Calculated properties

formula; case; method; monoclinic angle β [°]; average volume per cation [Å^3]
vacancy-compensated Mg-doped Hf0.75Zr0.25O2 (monoclinic, P21/c) with 3.12% Mg on cation sites and 1.56% vacancies on O sites; fully relaxed, single Hf23Zr8MgO63 SQS; r2SCAN+rVV10; 99.3; 34.44
P21/c ZrO2 with 3.12% of the cations replaced by Sr and 6.25% by Nb; fully relaxed, single Zr29Nb2SrO64 SQS; r2SCAN+rVV10; 99.0; 35.07